According to DFT-r2SCAN, MgBe2Ti5CN6 (space group R3m) has a net magnetic moment μ of 0.00 μ_B/atom.
At the phonons at Γ and the response to a field (r2SCAN+rVV10) level, Lu4C3 (space group I-43d) (temperature: 600, bands: hse06, carriers: electrons, doping: 19) shows an ε<sub>s</sub> (AMSET input) of 60.6 and a polar phonon effective energy ħω_eff of 41 meV.
According to DFT-r2SCAN, Cu<sub>2</sub>GaInS<sub>4</sub> (space group I-42m) has a theoretical density of 4.60 g/cm³, an E<sub>compound</sub> − E<sub>competing</sub> phases of 3 meV atom⁻¹ and an E<sub>coh</sub> per atom of 3.78 eV per atom.
According to DFT-r2SCAN, PaFeBi (space group F-43m) has a theoretical density of 12.10 g/cm³, an E<sub>compound</sub> − E<sub>competing</sub> phases of 167 meV atom⁻¹ and an E<sub>coh</sub> per atom of 4.47 eV per atom.
At the r2SCAN+rVV10 level, In4SeS3 (space group P63/mmc) shows a bulk elastic modulus of 30 GPa.
At the r2SCAN, at 300 K with vibrations level, BiRbSr (space group Pnma) shows a phonon-corrected volume V at 300 K from the r2SCAN meta-GGA of 45.04 Å3/atom.
According to Boltzmann equation in r2SCAN, CdCu<sub>2</sub>S<sub>2</sub>Se<sub>2</sub>Sn (space group C2) has a ratio of coherence conductivity κ<sub>c</sub> to total lattice thermal conductivity κ<sub>L</sub> at 300 K (BTE with the r2SCAN functional) of 2.18 %, a ratio of κ<sub>L</sub> in the most conductive direction to that in the least conductive at 300 K (Boltzmann transport, r²SCAN) of 1.16, a smallest principal value of the lattice thermal conductivity tensor at 300 K from the Boltzmann transport equation with r²SCAN of 3.92 W m⁻¹ K⁻¹, a mean relative phonon linewidth at 300 K (r2SCAN) of 3.6 % and a Tr(κ<sub>L</sub>)/3 at 300 K from DFT (r2SCAN) and the Boltzmann transport equation of 4.22 W m⁻¹ K⁻¹.
According to r2SCAN+rVV10, GeSbTe (space group P-3m1) has a spectral width of the hyperbolic region of 0.00 eV, a C*<sub>ab</sub> of 2, a CIE 1976 lightness (L*) of 82, a CIELAB a* of -1, a yellowness (b*) of -2 and a minimum principal-axis plasma energy ħω_p,min of 1.15 eV.
At the Boltzmann equation in the hybrid HSE06 level, KCoMn2O6 (space group P-31m) (temperature: 300) shows an average phonon broadening relative to mode frequency at 300 K from the BTE with the HSE06 hybrid functional of 0.74 % and a relative coherence contribution to the lattice thermal conductivity at 300 K (BTE, HSE06) of 0.92 %.
At the DFT-HSE06 level, ordered Ga<sub>1.5</sub>Al<sub>0.5</sub>O<sub>3</sub> (space group R-3) (carriers: electrons) shows an effective mass m* of electrons along the axis of smallest mass from the HSE06 hybrid functional of 0.30 m_e, a largest principal electron effective mass (HSE06) of 0.31 m_e, an assured HSE06 electron DOS effective mass of 0.30 m_e, an electron complexity factor (HSE06) of 1, an assured n-type complexity factor calculated with the HSE06 hybrid functional of 1 and a min[E<sub>CB2</sub>(k) − E<sub>CB1</sub>(k)] for k near the CBM (HSE06) of 2.55 eV.
According to DFT-r2SCAN, B<sub>5</sub>CN<sub>4</sub> (space group R3m) has a bulk elastic modulus of 372 GPa.
According to Boltzmann equation in the hybrid HSE06, Be<sub>7</sub>MgO<sub>8</sub> (space group P3m1) (temperature: 300, grain: 20) has a mean phonon thermal conductivity at 300 K from Boltzmann transport with the HSE06 hybrid functional of 70.10 W m⁻¹ K⁻¹, a smallest eigenvalue of κ<sub>lat</sub> (HSE06, phonon BTE, T = 300 K) of 28.81 W m⁻¹ K⁻¹, a HSE06 Boltzmann-transport lattice thermal conductivity anisotropy (highest/lowest direction) at 300 K of 3.15, an average phonon broadening relative to mode frequency at 300 K from the BTE with the HSE06 hybrid functional of 0.40 %, a relative coherence contribution to the lattice thermal conductivity at 300 K (BTE, HSE06) of 1.00 % and a κ<sub>l</sub>,avg (HSE06, T = 300 K, grain size 20 nm) of 24.4 W m⁻¹ K⁻¹.